{"compound": "NiAu2Sb6", "space_group": "P-31m", "system": "neutral gold vacancy defect, 27-site supercell", "method": "HSE06", "density of states within about 0.4 eV of the Fermi energy [states/eV per atom]": 0.373}